Pd3Fe (Fm-3m) by PBE → calculated Eg 0.00 eV; vs observed: Pd3Fe (Pm-3m): band gap = 0 eV (a metal, no gap)
MoS3, 2D sheet, uniaxially strained by +1.5% along a shortest lattice vector, transverse dimensions unchanged by HSE06 (remark: doubtful: the cells may differ in a second way, such as a distortion that only some of them made, so their differences needn't come from the stated change) → calculated direct band gap 2.138 eV
Hf3Zr2C4N (R3m) by PBEsol → D(E) averaged from about 0.2 eV below to about 0.2 eV above EF 0.161 states/eV per atom
InGaAl4N6 (Cm) by revPBE (remark: doubtful: it includes the strain energy of another functional's geometry) → E_f -0.75 eV per atom
Pb4S3Se (R-3m), (0001) biaxial strain, ε = -2% by PBEsol → (0001) out-of-plane strain 2.185 %
RuNi3GeSi3 (Pm) by r2SCAN → D(E) averaged from about 0.2 eV below to about 0.2 eV above EF 0.209 states/eV per atom
orthorhombic CsSnBr3 (Pnma) by HSE06@PBE → calculated Eg 3.25 eV
Hg2ZnN2 (I4/mmm) by PET-MAD-S 1.6 (machine-learned potential) → volume per atom 15.2 Å³ per atom